We ran r2SCAN ΔSCF on r2SCAN+rVV10 geometries on a surface O atom (bonded to 5 La; 3.3 Å below the adsorbate-free surface's top heavy atom) beside reacted HCOOH (split into CHO2 (on La) and H (on O)) on hydroxyl-covered hexagonal La₂O₃(0001) bearing 10.0 OH groups per square nanometer (coverage 0.83 per nm²) (remark: its lab check passed, but had no case like this; one of several forms of this termination; the surface is metastable, as it has a lower form; other products may be lower; a little less sure, as it converged slowly) and found that its O 1s binding energy (referenced to the vacuum level of the adsorbate-free surface, calibrated to one measured line) is 531.81 eV.
When a C atom (in C8H20N2Si; bonded to N and 3 C; C-N 1.47 Å, C-C 1.53 Å) of reacted SiH2(NHtBu)2 (split into C8H20N2Si (on O and Ru) and 2 × H (on Ru)) on Ru(0001), with a quarter layer of O in hcp hollows (2×2) (coverage 0.57 per nm²) is calculated with r2SCAN ΔSCF on r2SCAN+rVV10 geometries (remark: not checked against measurements; other products may be lower), the core-level C 1s binding-energy shift (relative to C bonded to N and 3 C in gaseous SiH2(NHtBu)2, after adding the adsorbate-free surface's work function) is -0.42 eV, the initial-state part of the C 1s shift (relative to C bonded to N and 3 C in gaseous SiH2(NHtBu)2, after adding the adsorbate-free surface's work function) is 0.97 eV and the final-state (screening) part of the C 1s shift (relative to C bonded to N and 3 C in gaseous SiH2(NHtBu)2, after adding the adsorbate-free surface's work function) is -1.39 eV.
We ran r2SCAN+rVV10 on a free-standing (001) film of 3 cation layers cut from polar orthorhombic (Pca21) Hf0.5Zr0.5O2 (polar axis c, Hf and Zr in alternate planes, 1×2 cell, with 1 × (O²⁻ added on the positive face and O²⁻ taken off on the negative face) per 53 Å² cell) (remark: not checked against measurements; it may have no barrier to the lower form; only metastable) and found that its effective coordination number (ECoN) of cation layer 1 from the positive polar face is 4.7, its effective coordination number (ECoN) of cation layer 2 from the positive polar face is 6.5 and its effective coordination number (ECoN) of cation layer 3 from the positive polar face is 5.1.
When an O atom (bonded to 1 Ga and 3 Zn; 3.96 Å from the defect) at an O vacancy (charge +2; the missing O was bonded to 2 Ga and 1 Zn; nearest metals Ga at 1.9 Å, Zn at 2.6 Å, Ga at 2.6 Å, Ga at 3.3 Å and Zn at 3.4 Å) in amorphous In-Ga-Zn oxide (In:Ga:Zn = 1:3:2) is calculated with HSE06 on r2SCAN geometries (remark: such values missed their lab check; a learned potential made the glass), the ¹⁷O NMR quadrupolar coupling parameter C_Q is 3.88 MHz.